DFT results

crystal & system & theory & remark & result \\
\hline
a-In-Zn-O (cation ratio In:Zn = 1:2) & O atom (bonded to 1 In and 3 Zn; 2.96 Å from the defect) at an O vacancy holding one H (charge -1; as H on metal; the missing O was bonded to 2 In and 2 Zn; nearest metals In at 1.9 Å, Zn at 2.1 Å, Zn at 2.1 Å, In at 2.2 Å and Zn at 3.5 Å) & DFT-r2SCAN & not checked against measurements; a learned potential made the glass; it may ionize in a larger cell; metals trap two of the electrons, and in HSE06 such forms are almost never as stable as charge +1; without the cell's charged background, about 0.2 eV higher per unit of positive charge; with the core hole its sign may differ & initial-state O 1s core-level shift (CLS) from the mean O binding energy in the defect-free film -0.41 eV; O 1s binding energy shift in the initial-state approximation, relative to the same atom without the defect -0.06 eV \\
a-In-Ga-O (cation ratio In:Ga = 2:1) & O atom (neighbours In at 2.16 Å (which has 5 O), In at 2.21 Å (6 O), In at 2.22 Å (6 O), In at 2.31 Å (5 O)), defect-free, melt-quenched sample 3 & DFT-r2SCAN & not checked against measurements; a learned potential made the glass & initial-state O 1s core-level shift (CLS) from the mean O binding energy in the defect-free film 0.11 eV \\